Simulation summary

## KIn2NpI6 (space group R3)
r²SCAN+U results
nearest neighbours (Np–I): 3.12 Å
nearest neighbours (In–I): 3.43 Å
nearest neighbours (K–I): 3.47 Å